Calculated properties

r2SCAN+D3(BJ) predicts that Ga5InTe6 in Cm, no. 8 has an average interlayer distance d of 7.676 angstrom.